| crystal | space group | functional | remark | calculated band gap [eV] |
|---|---|---|---|---|
| tetragonal SrZrN2 | I-42d, tetragonal | HSE | - | 3.2 |
| tetragonal NaAgTe2Se4 | I-42m, tetragonal | HSE | - | 0.0 |
| monoclinic TlSbSiSe4 | P21/m, monoclinic | r²SCAN+rVV10 | - | 1.4 |
| tetragonal LaSnS | P4/nmm, tetragonal | HSE | - | 0.0 |
| monoclinic BaSnTe2 | P21/c, monoclinic | HSE | - | 1.9 |
| orthorhombic CsErCuSe3 | Cmcm, orthorhombic | HSE | 4f levels left out | 0.0 |
| monoclinic CaV4S8 | Cm, monoclinic | HSE | - | 0.9 |
| monoclinic Ca2YRhO6 | P21/c, monoclinic | HSE | - | 0.8 |
| tetragonal Sr5Pb3F | I4/mcm, tetragonal | r²SCAN | - | 0.0 |
| TlTiSnCl6 | C2/c | HSE | - | 2.5 |
| tetragonal CuBe2GaS4 | I-42m, tetragonal | HSE | - | 3.4 |
| CuNi3O6 | Cmmm | HSE | - | 0.0 |
| monoclinic cesium dimolybdate (Cs2Mo2O7) | C2/m, monoclinic | HSE | - | 5.2 |
| orthorhombic SmTmS3 | Pnma, orthorhombic | r²SCAN | 4f levels left out | 1.0 |
| ThIrBi | F-43m | HSE | - | 0.0 |
| HfPd2Si2 | I4/mmm | r²SCAN | - | 0.0 |
| tetragonal IrPd8 | I4/mmm, tetragonal | r²SCAN | - | 0.0 |
| monoclinic NaTl5I6 | C2/m, monoclinic | HSE | - | 2.9 |
| orthorhombic Ca2PtGe | Amm2, orthorhombic | HSE | - | 0.0 |
| rhombohedral Cs2RbAu3Sb2 | R-3m, rhombohedral | HSE | - | 1.7 |
| monoclinic Mn5(SO3)2(SO4)(OH)4·2H2O | P21/m, monoclinic | r²SCAN+U | - | 3.7 |
| C15H12F3N3 | P-1 | HSE | - | 3.2 |
| trigonal Mg3Au | P-3c1, trigonal | r²SCAN | - | 0.0 |
| Co7O2(AsO6)(AsO4) | Imma | HSE | - | 2.9 |